{"compound": "W at the coherent twin boundary of a Σ3 (111)[1-10] symmetric tilt bicrystal of fcc Ir", "system": "solute in place of Ir, solute density per area 5.21 nm⁻²", "method": "DFT (r2SCAN)", "minimum W-Ir distance [Å]": 2.70, "Bader charge q_B of the W impurity [e]": 1.35, "additional expansion perpendicular to the boundary plane vs. the clean boundary [Å]": 0.02}